First-principles data

1. H_i in a-Sn-Zn-O (Sn:Zn = 2:1), charge +1, as a hydroxyl whose O is bonded to Sn at 2.07 Å, Sn at 2.13 Å, with the next O 1.78 Å from H: r²SCAN (remark: a learned potential made the glass; this method's wavenumbers just missed their lab check) O-H stretching frequency in the harmonic approximation 3083 1/cm, d(O–H) 1.000 Å, Bader charge of H 0.63 e
2. Al3Ti in I4/mmm, free-standing 1.33 nm diameter [110] nanowire, D022 structure, 48 atoms per repeat, as Al36Ti12: r²SCAN (remark: magnetic here, unlike the bulk, perhaps spuriously) average bond length change upon relaxation from the ideal cut -0.9 %, maximum internuclear distance across the wire 12.3 Å
3. [Ba(C6H6O7)(H2O)8] in aqueous solution, distorted bicapped square antiprismatic, singlet, ligand bound by 1 alcohol OH and 1 carboxyl O, protonated at carboxyl O and coordinated alcohol O; ligand, in any protonation state: citrate: B3LYP-D4/C-PCM with no outer waters O-H bond distance (most positive H) 0.977 Å, zero-point energy 836.4 kJ/mol, co-ordination number of the barium centre 10.0
4. threefold-coordinated Ge with two Si and one Ge neighbours and an unpaired dangling bond, near SiO2 on relaxed Si0.75Ge0.25(001), 0.9 Å into the Si0.75Ge0.25 from interface 1, total charge 0, reaction: Ge• + HCl → Ge-Cl + H: RPBE (remark: one path at one site in one model; the released atom ends up bonded, not free; an end point may not be fully relaxed; more than one step, with one saddle converged; the path dips below its end; the products have a lower arrangement; not checked against measurements) backward barrier 0.29 eV
5. amorphous In-Ga-O with In:Ga = 1:5, O atom (bonded to 1 In and 2 Ga; 2.87 Å from the defect) at interstitial H (charge +1; as a hydroxyl; nearest metals Ga at 2.5 Å, In at 2.6 Å, Ga at 2.6 Å, In at 2.6 Å and Ga at 2.7 Å): LAK on r2SCAN geometries (remark: such values missed their lab check; a learned potential made the glass) ¹⁷O NMR quadrupolar coupling parameter C_Q 5.65 MHz
6. amorphous In-Zn-O with In:Zn = 1:3, Zn atom (bonded to 4 O; 2.74 Å from the defect) at interstitial H (charge -1; as H on metal; nearest metals Zn at 1.6 Å, Zn at 2.4 Å, Zn at 2.4 Å, Zn at 2.7 Å and Zn at 3.2 Å): HSE06 on r2SCAN geometries (remark: such values missed their lab check; a learned potential made the glass; usually not the lowest form at this charge; includes a lasting rearrangement of the glass) QCC C_Q for Zn-67 21.9 MHz
7. bare zinc-blende ZnS(110), surface S atom (bonded to H and 3 Zn; donating an H bond to Br; 0.2 Å below the adsorbate-free surface's top heavy atom) beside reacted HBr (split into Br (on Zn) and H (on S)), coverage 0.82 per nm²: PBEsol ΔSCF on r2SCAN+rVV10 geometries (remark: its lab check passed, but had no case like this; other products may be lower) BE(S 2p3/2) relative to E_vac of the surface prior to adsorption (single-line experimental calibration) 168.09 eV, S 2p3/2 binding energy shift relative to the substrate peak 0.92 eV
8. α-quartz SiO2(0001) bearing 9.7 nm⁻² geminal silanols, OH-to-Cl exchanged at 6.3 nm⁻², one impact of a neutral 50 eV Ar atom, incident along the normal, on a line that passes 1.52 Å from Cl 0.7 Å above the top and 1.33 Å from O 2.2 Å below the top, slab at 0 K, depths below the host's highest atom, negative above it: r2SCAN molecular dynamics (remark: the total energy wasn't well conserved; one trajectory, not a mean) increase in potential energy at t = 0.8 fs -0.01 eV, increase in potential energy at t = 5 fs 0.04 eV, increase in potential energy at t = 9.2 fs 0.57 eV, increase in potential energy at t = 13.4 fs 3.09 eV, increase in potential energy at t = 17.7 fs 7.90 eV, increase in potential energy at t = 22.2 fs 8.43 eV
9. Ge(110):H (1 H per top Ge), etch step (*Ge)(*GeH)2GeF + HF(g) → (*GeH)2GeF2 + *GeH (HF breaking the Ge-Ge back bond), 1.36 nm² cell: HSE06-D3(BJ)//r2SCAN+rVV10 (remark: r2SCAN+rVV10 missed its lab check on barriers) Ea (from the adsorbed state) 1.90 eV, saddle-point energy relative to the separated-reactant asymptote 1.50 eV, backward barrier 1.37 eV
10. Al(CH3)2Cl* on Al-terminated RuAl(100) precovered by PF3* at 1.9 nm⁻², 1.07 nm² cell: rev-vdW-DF2 (remark: this method missed its lab check on clean surfaces; an adsorbed state may be short-lived) Ead (negative = bound) -1.97 eV, adsorption energy relative to that on the clean surface (positive = destabilized) -0.19 eV
11. bare Mo(110) slab, C atom (in CH3Al; bonded to 3 H and Al) of reacted AlMeCl2 (split into CH3Al (on Mo) and 2 × Cl (on Mo)), coverage 0.89 per nm²: r2SCAN ΔSCF on r2SCAN+rVV10 geometries (remark: not checked against measurements; other products may be lower; a charge-transfer final state, so the main line may lie higher) core-level C 1s binding-energy shift (relative to C bonded to 3 H and Al in gaseous AlMeCl2, after adding the adsorbate-free surface's work function) -2.38 eV, final-state (screening) part of the C 1s shift (relative to C bonded to 3 H and Al in gaseous AlMeCl2, after adding the adsorbate-free surface's work function) -2.08 eV
12. interstitial H near the interface of pseudomorphic Al0.25Ga0.75As on GaAs(001), 5.6 Å into the Al0.25Ga0.75As from interface 1, bonded to 1 As + 1 Ga at charge +1, bonded to 1 Al at charge -1: HISS (remark: one site in one model; its depth differs with its charge; the same calculation in HSE06 missed its lab check) effective correlation energy U_eff at charge state 0 -1.00 eV
13. Si (elemental silicon), substitutional Sn impurity complexed with the Cu interstitial, charge 0, spin 1/2, about C2v symmetry, nucleus: Si with 3 Si at 2.34 to 2.37 Å, 1 Cu at 2.44 Å and 1 Sn at 2.59 Å, 2.44 Å from the atom with the most spin, mean of 2 alike: PBEsol on HSE06 geometries (remark: probably depends on the cell's size; the isotropic part lacks core polarization) A_iso(²⁹Si) -27.2 MHz, b(²⁹Si) (A∥ = a + 2b) 0.08 MHz
14. α-bismuth triselenide, Ta interstitial: r2SCAN+rVV10 with HSE06 band edges (remark: a lower state may be missing; spin-orbit coupling matters here, and is left out; less sure for a partly filled d or f shell; an unsure finite-size correction; a charge may not be stable; this method missed its lab check) (5+/4+) level relative to the valence band maximum 0.44 eV, (5+/4+) level's depth below the conduction band minimum 0.37 eV
15. gaseous SiH3(CH2Ph), name: (benzyl)silane: binary-encounter-Bethe (BEB) theory on Hartree-Fock orbitals with an ωB97M-V threshold (remark: this method missed its lab check) maximum total electron-impact ionization cross section 19.1 Å²
16. aluminum substituting for Si at the coincidence-matched interface of Si-terminated CoSi2(111) and bcc Ta(110), one solute atom per 1.22 nm², matched at 5:8 surface cells, rotated by 24.7°, Ta strained by 0.5% and -1.5%: RPBE (remark: the same calculation in r2SCAN missed its lab check; an idealized interface, with no sites tried inside the Ta; the conductor would break within itself first) Rice-Wang change in work of separation per solute atom, solute on the CoSi2 fracture surface (negative if embrittling) 0.26 eV
17. Gd-substituted polar orthorhombic Hf0.5Zr0.5O2 with Gd on 6.25% of cation sites and 1.56% of the O sites vacant to compensate it, clamped to the polar phase's (001) plane at +2% biaxial strain, in its own lowest orientation, one quasi-random Hf15Zr15Gd2O63 cell: HSE06 on r2SCAN+rVV10 geometries (remark: not checked against measurements; 4f levels left out) shift of the highest occupied level from its position in the polar Pca2_1 film, using anion alignment -0.02 eV, ΔE_CBM vs polar Pca21 film (anion alignment) 0.05 eV
18. a-InGaZnO (In:Ga:Zn = 3:2:1), O atom (bonded to 1 Ga and 2 Zn; 3.78 Å from the defect) at an O vacancy holding one H (charge -1; as H on metal; the missing O was bonded to 2 In and 1 Ga; nearest metals In at 1.9 Å, In at 2.1 Å, Ga at 2.4 Å, Ga at 3.3 Å and Ga at 3.4 Å): LAK on r2SCAN geometries (remark: such values missed their lab check; a learned potential made the glass; it may ionize in a larger cell; metals trap two of the electrons, and in HSE06 such forms are almost never as stable as charge +1) ¹⁷O NMR quadrupolar coupling parameter C_Q 4.69 MHz
19. hexagonal AlTa2C in P63/mmc, #194, Ag_{i} diffusion: PBEsol on r2SCAN geometries (remark: not checked against measurements) barrier to migration parallel to the (001) plane 0.37 eV, dissolution energy of Ag at the rate-limiting saddle point (reference: bulk silver) 2.43 eV
20. elementary step Ir(CH2CHCH2)(CO)3* → Ir(CH2CCH2)(CO)3* + H* on CO-covered Ir(211) with 7.7 preadsorbed CO per nm², 1.82 nm² cell: rev-vdW-DF2 (remark: this method missed its lab check on clean surfaces' barriers; an adsorbed state may be short-lived; it may split as it lands) reaction barrier measured from the adsorbed reactant 0.07 eV
21. α-quartz germanium oxide, Ti substitutional on Ge, net spin 1 μB at charge +1 and 0 μB at charge 0: HISS (remark: the same atoms are lower as another defect; such values missed their lab check) vertical emission energy for radiative capture of an electron by the defect in charge state +1 4.41 eV, vertical absorption energy for exciting a valence band electron to the defect at charge +1 2.50 eV
22. cubic BaF2 (barium difluoride) in Fm-3m, #225, decohesion between adjacent (100) planes, fluorite-type structure, a cut that shares one atomic plane's atoms between the two sides, with F outermost on both sides: r²SCAN (remark: this cut was chosen for its relaxed work, and a flat one may break fewer bonds) unrelaxed separation energy at an opening displacement of 1.05 Å 1.010 J m⁻², unrelaxed separation energy at an opening displacement of 1.4 Å 1.349 J m⁻², unrelaxed separation energy at an opening displacement of 1.9 Å 1.672 J m⁻², unrelaxed separation energy at an opening displacement of 2.6 Å 1.896 J m⁻², unrelaxed separation energy at an opening displacement of 3.6 Å 2.002 J m⁻², rigid separation energy in the large-separation limit 2.037 J m⁻²
23. GaAs(110) clean surface, reaction H2Se(g) → SeH* + H* (dissociative adsorption; SeH goes to the Ga atom and H to the As atom) at two bonded surface atoms (bare Ga and bare As), 1.35 nm² cell: r2SCAN+rVV10 (remark: this method missed its lab check on barriers) Ea from the adsorbed state 0.77 eV, ΔETS with reactants at infinite separation as reference -0.11 eV, reverse activation barrier Ea(rev) 1.01 eV
24. (001) facet of monoclinic-phase HfO2, fluorinated to 7.6 bridging F per nm², surface O atom (bonded to H and 2 Hf; 0.1 Å below the adsorbate-free surface's top heavy atom) beside reacted hexafluoroacetylacetone (enol) (split into C5HF6O2 (on Hf) and H (on O)), coverage 0.95 per nm²: PBEsol ΔSCF on r2SCAN+rVV10 geometries (remark: its lab check passed, but had no case like this; one of several forms of this termination; the surface is metastable, as it has a lower form; other products may be lower) BE(O 1s) relative to E_vac of the surface prior to adsorption (single-line experimental calibration) 538.32 eV, O 1s binding energy shift relative to the substrate peak 1.80 eV
25. H_i in a-In-Ge-O (In:Ge = 5:1), 155-atom sample no. 1: HSE06 (relaxed in HSE06) + transition-state theory with r2SCAN prefactors (remark: a learned potential made the glass; the activation energy is too high, to judge by measurements on In-Ga-Zn oxides) activation energy Ea for diffusion of the defect with charge +1 between 100 and 400 °C 0.74 eV, log D0 (base 10, D0 in cm²/s) from the Arrhenius relation D = D0 exp(-Ea/kT), q = +1, 100 to 400 °C -2.5
26. coherently strained Al0.25Ga0.75N on GaN(0001), N atom (bonded to 4 Ga at 1.93 to 1.97 Å; 4.2 Å from the defect's centre; 1.6 Å into the GaN from the interface at the Ga face (0001) of GaN) at an N vacancy with added H (charge 0; 0.9 Å into the GaN from the interface at the Ga face (0001) of GaN) in a stack: PBEsol ΔSCF on HSE06 geometries (remark: atoms' shifts narrowly missed their lab check; one small model of the interface; the alloy is an ordered stand-in) shift in the nitrogen 1s core-electron binding energy from its mean inside the pristine GaN -0.18 eV, N 1s ΔBE (initial-state part, ref. mean BE inside GaN without the defect) -0.10 eV, core-hole relaxation part of the N 1s chemical shift with respect to the mean line inside the defect-free GaN -0.08 eV
27. amorphous InGaZnO4 of low density (4.75 g/cm³), Ga atom (bonded to 4 O; 3.93 Å from the defect) at an O vacancy (charge 0; the missing O was bonded to 2 In and 1 Ga; nearest metals Ga at 1.4 Å, In at 2.0 Å, In at 2.0 Å, Ga at 3.1 Å and Zn at 3.1 Å): HSE06 on r2SCAN geometries (remark: such values missed their lab check; a learned potential made the glass) ⁷¹Ga quadrupole coupling constant (C_Q) 13.3 MHz
28. GaAl3P4 in P-43m, Ir on Ga's site, an ordered alloy: r²SCAN d_min(Ir–P), q = +2 2.28 Å, Ir dopant offset from the lattice site at q = +2 0.01 Å, d_min(Ir–P), q = +1 2.30 Å, Ir dopant offset from the lattice site at q = +1 0.06 Å, d_min(Ir–P), q = -1 2.34 Å, Ir dopant offset from the lattice site at q = -1 0.00 Å
29. 6L WS2 (AbA/BcB/CaC/AbA/BcB/AbA), sites lettered from the bottom, anions in capitals: rev-vdW-DF2 (remark: not checked against measurements; this method probably binds layers somewhat too strongly) Eb per interface 22.58 meV Å⁻²
30. layered hexagonal (held flat) AlN with Mg on 8.33% of the cation sites and Ti on 8.33% of the cation sites, clamped to the wurtzite phase's (0001) plane at +2% biaxial strain, one quasi-random Al40Mg4Ti4N48 cell: r2SCAN+rVV10 volume per cation site 19.23 Å³, ratio of lattice constants c/a 1.342, (σxx + σyy)/2 with z along the plane normal, tensile positive -18.0 GPa
31. amorphous Ga2O3, Ga atom (bonded to 5 O; 3.42 Å from the defect) at interstitial H (charge -1; as a hydroxyl; nearest metals Ga at 2.5 Å, Ga at 2.5 Å, Ga at 2.7 Å, Ga at 2.9 Å and Ga at 3.1 Å): r²SCAN (remark: such values missed their lab check; a learned potential made the glass; metals trap two of the electrons) ⁷¹Ga quadrupole coupling constant (C_Q) -14.8 MHz, quadrupolar asymmetry parameter ηQ 0.52
32. a Si dangling bond (backed by two N and one O) with added SH near the interface of Si4O5N2 on Si(001), 4.1 Å into the amorphous Si4O5N2 from interface 1: HISS (remark: one site in one model; the site was built around H, so may be tight; a lower structure may be missing; not checked against measurements) binding energy with respect to a gas-phase SH radical, positive when bound, with charge q = 0 before and after 1.18 eV, Eb(SH) relative to the isolated SH radical, Eb > 0 if bound, EF = EV of Si 1.13 eV, binding energy of SH relative to the free radical (positive = bound), Fermi energy at the Si gap centre 1.18 eV, Eb (>0 bound, free SH radical reference) with EF at the CBM of Si 1.18 eV